We ran r2SCAN on the point defect V_P^{0} (site 4 of 5) in monoclinic In3Al3P5Sb in Cm (relative to the pure elements, supercell of 36 atoms) (remark: doubtful) and found that its formation energy E_f is 3.38 eV.
We ran HSE06 on a (110) film of Ti-Ta-Mn compound TiTaMn (≈11-Å-thick layer) and found that its density of states N(E) averaged over approximately EF ± 0.2 eV is 0.540 states/eV per atom.